DFT results

| compound | space group | functional | result |
|---|---|---|---|
| MoRu5 | Cm | DFT (r2SCAN) | perceptual lightness L* 86; a* value 0.00; colour coordinate b* 0.00; chroma C* 1 |
| Ba$_2$SrPt$_2$ | P4/mbm, no. 127 | DFT (r2SCAN) | principal component of the electric field gradient at the barium site -5.88 ×10²¹ V/m²; EFG asymmetry parameter η at the Ba site 0.52; magnitude of C$_Q$(Ba) 33.5 MHz; highest NQR transition frequency for Ba 17.5 MHz; principal component of the electric field gradient at the strontium site 4.37 ×10²¹ V/m²; EFG asymmetry parameter η at the Sr site 0.00 |
| LaScW2C3 | Cm | DFT (r2SCAN) | reflectance at a wavelength of 450 nm 42 %; reflectance at a wavelength of 550 nm 42 %; reflectance at a wavelength of 633 nm 48 %; reflectance at a wavelength of 650 nm 49 % |
| Ba$_4$SrAl$_5$Sn | P$\bar{6}$m2, no. 187 | DFT (r2SCAN) | perceptual lightness L* 76; a* value 0.00; colour coordinate b* 3; chroma C* 3 |